Within r²SCAN+rVV10, tetragonal ZrSn$_2$O$_6$ (P4$_2$/mnm) is found to have a formation energy of -2.5 eV per atom.

tetragonal BaSm$_2$PtO$_5$ (P4/mbm) was studied in r2SCAN, where its formation energy equals -2.9 eV per atom.

Within r²SCAN+U, monoclinic GaCrO$_3$ (P2$_1$/m) is found to have a formation energy of -2.3 eV per atom.

Within r2SCAN, A15 Cr$_3$Si (without spin polarization) is found to have a formation energy of -0.2 eV per atom. Measurements on Cr3Si (Pm-3n) find a formation enthalpy of -30 kcal/mol, or -0.325 eV/atom (298 K).

monoclinic Mn$_2$Pd$_5$O$_{12}$ (P2/m) was studied in r²SCAN+U, where its formation energy equals -0.8 eV per atom.

Within r²SCAN+rVV10, triclinic V$_2$Te$_2$O$_7$F$_2$ (P-1) is found to have a formation energy of -2.1 eV per atom.

orthorhombic Ho$_3$GaS$_6$ (Cmc2$_1$) was studied in r2SCAN, where its formation energy equals -2.0 eV per atom.

Within r2SCAN, tetragonal CsSrTaO$_4$ (P4/nmm) is found to have a formation energy of -3.0 eV per atom.